First-principles data

When Ni3ZnGa3Ge (R-3m) is calculated with OFR2, the crystal density is 7.83 g/cm3 and the N(E$_{F}$) is 0.39 per eV per atom.
We ran DFT (r2SCAN) on intermetallic LuSc$_{3}$Al$_{8}$ (R3m) and found that its crystal density is 3.99 g/cm3, its energy relative to competing phases is 1 meV atom⁻¹, its E$_{coh}$ is 4.30 eV atom⁻¹ and its N(E$_{F}$) is 0.56 per eV per atom.
When ZnGaPS (Pmn21) is calculated with DFT (r2SCAN), the crystal density is 4.11 g/cm3, the energy relative to competing phases is 33 meV atom⁻¹ and the E$_{coh}$ is 3.38 eV atom⁻¹.
When PbBi$_{2}$O$_{4}$ (lead bismuth oxide) (P2) is calculated with optB86b-vdW, the crystal density is 8.96 g/cm3.